r2SCAN predicts that At3Cd in C2 has a formation enthalpy of -0.73 eV/atom.
vdW-DF2 gives BiSbO4 (bismuth antimonate) in I4_1/a a CBM effective mass of 0.78 m₀.
LDA gives Al2NiTi in P4/mmm a N(E) within ~0.2 eV of EF of 0.502 states/eV per atom, a mean Fermi velocity ⟨vF⟩ of 3.828 10⁵ m/s, a direction-averaged ωp of 4.387 eV, an in-plane Drude plasma frequency of 4.361 eV, a Drude ħω_p (c-axis component) of 4.438 eV and a bulk resistivity × MFP, directional mean of 11.95 10⁻¹⁶ Ω m².
SCAN+rVV10 gives Ca2CdO6W in R3 (remark: doubtful) an orientationally averaged effective hole mass (harmonic average) of 1.950 m₀.
BEEF-vdW predicts that V4WFe in Cmmm has a calculated band gap of 0.00 eV.
r2SCAN predicts that monoclinic copper germanium sulfide ((001)-plane biaxial strain: -0.75%) has a lowest Γ-point phonon frequency excluding acoustic modes (imaginary reported as negative) of 68.24 cm⁻¹.
HISS predicts that Zr2GaC in R3m has a calculated band gap of 0.00 eV.
PBEsol predicts that Ga2CS in I-42d (remark: without LO-TO splitting) has a highest optical phonon frequency at Γ of 695 cm⁻¹.
LDA predicts that Mg2ScPd3 in P4/mmm has a N(E) within ~0.2 eV of EF of 0.468 states/eV per atom.
PBEsol gives AlV in Pmma a lowest Γ-point phonon frequency excluding acoustic modes (imaginary reported as negative) of -113.7 cm⁻¹.
PBEsol gives Cd2MgSe2Te in Imm2 a calculated smallest direct gap of 0.947 eV.
PBEsol predicts that BaN4Sn2Sr in I-4 (-1% uniaxial deformation along [110]) (remark: doubtful) has a static k value of 17.1.
PBEsol predicts that O6Pb2SbY in C2/m (sheared by +4.5% between the [001] and [010] axes) has a strain energy of 5.842 meV/atom and a shear stress of 2.954 GPa.
HSE06 predicts that AlMoZn2 in P4/mmm (sheared by +1.5% between the [100] and [001] axes) (remark: without LO-TO splitting) has a highest optical phonon frequency at Γ of 334 cm⁻¹.
HSE06 predicts that AuPd4 in Immm has a lowest Γ-point phonon frequency excluding acoustic modes (imaginary reported as negative) of 40.37 cm⁻¹.
PBEsol predicts that O6PbSn2Sr in Imm2 has a bulk modulus B of 152 GPa.